{"formula": "CsCl-type AlSc", "xc": "Meep, on r2SCAN", "wire-grid extinction ratio at 248 nm [dB]": 19.8, "wire-grid transmittance at 248 nm [%]": 42}
{"formula": "Cr2O7Y2", "sg": "I41/a, #88", "xc": "r2SCAN+U", "remark": "the crystal is unstable", "energy given off in reacting with ice [eV per molecule]": 0.17}
{"formula": "NP-LaPdSn", "xc": "r2SCAN+rVV10", "density [g/cm³]": 8.29, "energy above competing phases [meV/atom]": 19, "cohesive energy [eV/atom]": 5.00, "states at Fermi level [per eV per atom]": 0.79}
{"formula": "Nb8InC4", "sg": "C2/m", "xc": "DFT-r2SCAN", "resistivity at 300 K [μΩ cm]": 68}
{"formula": "BiO4Zr", "sg": "P-1, #2", "xc": "DFT-HSE06", "calculated least direct gap [eV]": 2.11}
{"formula": "Ir3Ti4W", "sg": "Im-3m, #229", "xc": "PBEsol with the coupling to phonons, with spin-orbit coupling", "Sommerfeld coefficient γ, with spin-orbit coupling [mJ/(mol K²)]": 28.15}
{"formula": "GeSc5Te4", "sg": "I4/m, #87", "xc": "DFT-r2SCAN", "density [g/cm³]": 5.42, "energy above competing phases [meV/atom]": 26, "cohesive energy [eV/atom]": 4.58, "states at Fermi level [per eV per atom]": 0.64}
{"formula": "HgMg2Se3", "sg": "Cc, #9", "xc": "r2SCANh", "electronic permittivity": 5.35, "lowest optical vibration at Γ [cm⁻¹]": 30, "highest vibration at Γ, with the longitudinal shift [cm⁻¹]": 324}